Calculated properties

compound  system  functional  remark  result
amorphous Si₃N₄ with 4.3×10¹⁴ cm⁻² NH₂ and 4.3×10¹⁴ cm⁻² NH  reaction N-H* + Ru(EtCp)2 → N-Ru(EtCp)* + EtCpH (Ru(EtCp)2 = bis(ethylcyclopentadienyl)ruthenium) at a full inhibitor layer of octylphosphonic acid (bound by OctPO3H2 + NH2* → PC8H18O3* + NH3; 4.3 per nm²), in-plane cell area 1.16 nm², pressure of the gas 10 Pa  transition-state theory on ωB97M-V//r2SCAN+rVV10  not checked against measurements; from a constrained structure, not a true saddle; its edge-sharing tetrahedra may be unusually reactive; one patch of a glass that a learned potential made; other bonds change too; the final products' energy is unknown; the slab has a lower form; with estimated vibrations  log10 of the net rate per site in s⁻¹, ignoring competing reactions (150 °C) -88.2; log10 of the net rate per site in s⁻¹, ignoring competing reactions (250 °C) -71.6; log10 of the net rate per site in s⁻¹, ignoring competing reactions (350 °C) -60.4
methylated a-SiO₂ (SiOCH model) with 2.8 Si-CH₃ and 1.4 OH per nm²  reaction O-H* + Ni(dmap)2 → O-Ni(dmap)* + Hdmap (Ni(dmap)2 = bis(1-dimethylamino-2-propoxo)nickel) at a full inhibitor layer of (dimethylamino)trimethylsilane (bound by SiMe3(NMe2) + H* → SiC3H9* + C2H7N; 0.7 per nm²), in-plane cell area 1.45 nm², pressure of the gas 10 Pa  transition-state theory on r2SCAN+rVV10  not checked against measurements; one patch of a glass that a learned potential made; the slab may have a lower form; with estimated vibrations  Arrhenius activation energy of desorption of the gaseous product (250 °C) 0.89 eV; log10 of the prefactor of desorption of the gaseous product in s⁻¹ (250 °C) 19.4; log10 of the rate constant of desorption of the gaseous product in s⁻¹ (250 °C) 10.9
bare Cu(111)  reaction Cu(hfac)2 → Cu(hfac)* + hfac* (Cu(hfac)2 = bis(hexafluoroacetylacetonato)copper) at a full inhibitor layer of aniline (bound by aniline → C6H6N* + ½ H2; 5.4 per nm²), 1.48 nm² cell, gas at 10 Pa  transition-state theory on rev-vdW-DF2//r2SCAN+rVV10  not checked against measurements; a lower path may exist; an inhibitor lifts off the surface, over an unknown barrier; crowded by its periodic images; from a constrained structure, not a true saddle; includes a rearrangement of the surface; the inhibitors move aside, over an unknown barrier; with estimated vibrations  log10 of the rate constant of the reaction from the adsorbed state in s⁻¹ (250 °C) -52.2
O-Ru(C₅H₅)*-bearing amorphous HfO₂ (6.7 OH per nm²) from O-H* + Ru(C5H5)2 → O-Ru(C₅H₅)* + C5H6  H2 adsorbed, in-plane cell area 1.19 nm², pressure of the gas 10 Pa  transition-state theory on rev-vdW-DF2//r2SCAN+rVV10  not checked against measurements; one patch of a glass that a learned potential made; the reference surface relaxed to a lower form  log10 of the equilibrium fractional coverage by the intact molecule, ignoring reactions (250 °C) -9.0
clean Ru(0001)  H2 adsorbed on a full inhibitor layer of methanethiol (bound by MeSH → CH3S* + ½ H2; 6.3 per nm²), lateral cell area: 1.57 nm²  r2SCAN+rVV10  -  change in the cell's dipole moment on adsorption (positive if its positive end points outward) 0.10 e Å; change in work function on adsorption -0.13 eV; zero-point correction to the adsorption energy 0.08 eV; harmonic entropy of adsorption (250 °C, 1 bar) -90 J/(mol K)
clean W(110)  H2O adsorbed on a full inhibitor layer of 1,3-dimethylimidazol-2-ylidene (bound by IMe → C5H7N2* + ½ H2; 3.4 per nm²), lateral cell area: 1.48 nm²  transition-state theory on optB88-vdW//r2SCAN+rVV10  r2SCAN+rVV10 missed its lab check on layers' densities and losses  Arrhenius activation energy of molecular desorption (250 °C) 0.28 eV; log10 of the rate constant of molecular desorption in s⁻¹ (150 °C) 11.7; log10 of the rate constant of molecular desorption in s⁻¹ (250 °C) 12.3; log10 of the rate constant of molecular desorption in s⁻¹ (350 °C) 12.7; log10 of the rate constant of molecular desorption in s⁻¹ (450 °C) 13.0
hydroxylated hexagonal La2O3(0001), with 10.0 OH per nm²  (cyclopentadienyl)tris(dimethylamido)hafnium adsorbed, 1.20 nm² cell, gas at 10 Pa  transition-state theory on HSE06-D3(BJ)//r2SCAN+rVV10  not checked against measurements; includes a rearrangement of the surface; the slab has a lower form; the surface has many forms, and lower ones may exist  log10 of the equilibrium fractional coverage by the intact molecule, ignoring reactions (250 °C) -4.1
clean TiN(100)  reaction C2F3O2* + H2 → CF3COOH + H* at a full inhibitor layer of CF3COOH (bound by CF3COOH → C2O2F3* + ½ H2; 5.6 per nm²), lateral cell area: 1.78 nm²  r2SCAN+rVV10  this method missed its lab check on layers' densities and losses  reaction energy (from the separated reactants to the adsorbed products) 1.51 eV; reaction energy (from the separated reactants to the separated products) 3.02 eV; desorption energy of the gaseous product 1.51 eV
clean Cu(111) vs. hydroxylated m-ZrO₂(1̄11) with 4.5 bridging OH/nm²  initial uptake of (cyclopentadienyl)trimethoxohafnium with no inhibitor, precursor pressure of 10 Pa  transition-state theory on optB88-vdW//r2SCAN+rVV10 (no better than guessing on published processes)  r2SCAN+rVV10 missed its lab check on sticking probabilities; first steps on ideal surfaces, not a film's selectivity; the limits are for a further step that takes 1 s or no time; this approach missed its lab check on selectivity; uptake on ZrO2 may be too high  lower limit of log10 of the uptake rate on Cu(111) over that on ZrO2 (150 °C) -5.4; lower limit of log10 of the uptake rate on Cu(111) over that on ZrO2 (350 °C) -7.3
dimerized (100) face of Si₀.₅Ge₀.₅ (2×1 reconstruction, every dimer atom singly H-terminated)  reaction Si-H* + SiCl4 → Si-Cl* + SiHCl3, lateral cell area: 1.22 nm²  r2SCAN+rVV10  one random arrangement of the alloy  length of the new Si-Cl bond in the product 2.08 Å
amorphous MoO3 with 4.1 OH per nm² (a model of molybdenum's native oxide)  reaction Ru(EtCp)2 → C14H17Ru* + H* (by C-H scission; Ru(EtCp)2 = bis(ethylcyclopentadienyl)ruthenium) at a full inhibitor layer of pyridine (bound by pyridine → C5H4N* + H*; 2.0 per nm²), less one molecule per cell,, 1.46 nm² cell, gas at 10 Pa  transition-state theory on HSE06-D3(BJ)//r2SCAN+rVV10  not checked against measurements; an unconfirmed saddle; its electronic state is in doubt; one patch of a glass that a learned potential made; with estimated vibrations  log10 of the rate constant of the reaction from the adsorbed state in s⁻¹ (250 °C) -8.5
clean Pt(111)  MoO2Cl2 adsorbed on a full inhibitor layer of butylphosphonic acid (bound by BuPO3H2 → PC4H10O3* + ½ H2; 4.8 per nm²), less one molecule per cell,, lateral cell area: 1.67 nm²  transition-state theory on rev-vdW-DF2//r2SCAN+rVV10  not checked against measurements; the reference layer relaxed to a lower form; with estimated vibrations  Arrhenius activation energy of molecular desorption (400 °C) 1.38 eV; log10 of the rate constant of molecular desorption in s⁻¹ (250 °C) 4.1; log10 of the rate constant of molecular desorption in s⁻¹ (400 °C) 7.1; log10 of the rate constant of molecular desorption in s⁻¹ (550 °C) 8.9